Q: What does PBEsol give for CoIn in C2/m?
A: The mean density of states in a window of roughly ±0.2 eV centred on EF is 1.068 states/eV per atom, the spin polarisation in the vicinity of the Fermi level is -57.80 % and the largest local spin magnetic moment μ_spin is 1.098 Bohr magnetons.

Task: estimate the PBEsol result for Ti4CrMoNi2 in P4/mmm.
Answer: mean density of states in a window of roughly ±0.2 eV centred on EF 0.929 states/eV per atom, G_VRH 60.31 GPa, polycrystalline Young's modulus (Hill) 162.5 GPa, single-crystal elastic constant C11 264.4 GPa, single-crystal elastic constant C12 156.8 GPa and single-crystal elastic constant C13 116.5 GPa

Task: estimate the r2SCAN result for Nb6CuP2 in P-62m (on the lattice of Zr6CuP2).
Answer: mean density of states in a window of roughly ±0.2 eV centred on EF 0.950 states/eV per atom

Q: What does OFR2 give for Ca2RhAlO6 in C2/m?
A: The mean density of states in a window of roughly ±0.2 eV centred on EF is 0.447 states/eV per atom, the spin polarisation in the vicinity of the Fermi level is -35.65 % and the largest local spin magnetic moment μ_spin is 0.870 Bohr magnetons.